Calculated properties

PBEsol+D3 gives ordered Si$_{2.5}$Ge$_{0.5}$N$_4$ in R$\bar{3}$m (remark: doubtful: it includes the strain energy of another functional's geometry) a ΔE$_{mix}$ vs. Fd$\bar{3}$m Ge$_3$N$_4$ and Fd$\bar{3}$m Si$_3$N$_4$ of 43.34 meV/atom.